r2SCAN ΔSCF on r2SCAN+rVV10 geometries predicts that a C atom (in C8H10ORu; bonded to H, 2 C and Ru; one of 5 alike) of reacted RuCpEt(CO)2 (split into C8H10ORu (on Ru) and CO (on Ru)) on bare (0001)-oriented ruthenium surface (coverage 0.99 × 10¹⁴ cm⁻²) (remark: not checked against measurements; other products may be lower) has an initial-state part of the C 1s shift (relative to C bonded to H, 2 C and Ru in gaseous RuCpEt(CO)2, after adding the adsorbate-free surface's work function) of 0.92 eV.